Simulation summary

cubic diamond (C), vacancy–vacancy defect pair (VC–VC), spin-polarized, total moment 1 μB at charge state -1 and 0 μB at charge state -2 by DD-r²SCAN (remark: the spin is unsure; may be a broken-symmetry spin state) → offset ΔQ of the potential energy curve minima for charge states -1 and -2 0.34 amu^½ Å, max. atomic displacement, -1/-2 0.05 Å